Calculated properties

Within HSE06, of the electrons alone, at long wavelengths, Ca3Mg2O2N2 in R-3m is found to have an optical anisotropy Δn of 0.008 and a n of 2.019.
CaAlO(BO₃) in Ccc2 was studied in r2SCAN, of the electrons alone, at long wavelengths, where its optical anisotropy Δn equals 0.045 and its n equals 1.597.